{"compound": "Na3AlP2", "space_group": "C2/c", "system": "-1.5% biaxial strain in the (001) plane", "method": "r2SCAN", "reciprocal of the direction-averaged inverse hole effective mass [m₀]": 1.518, "strain-induced change in total energy [meV atom⁻¹]": 1.946, "mean in-plane stress σ∥ (positive = tensile) [GPa]": -0.892}
{"compound": "AlGaInP3", "space_group": "P3m1", "system": "sheared by +2.4% between the [1-100] and [0001] axes", "method": "GLLB-SC", "reciprocal of the direction-averaged inverse hole effective mass [m₀]": 0.290}
{"compound": "ZnMgSSe", "space_group": "P3m1", "method": "GLLB-SC", "reciprocal of the direction-averaged inverse hole effective mass [m₀]": 0.404}
{"compound": "ordered Ge0.5Si2.5N4", "space_group": "R-3m", "system": "pressurized to 12 GPa", "method": "AM05", "remark": "doubtful", "reciprocal of the direction-averaged inverse hole effective mass [m₀]": 1.016}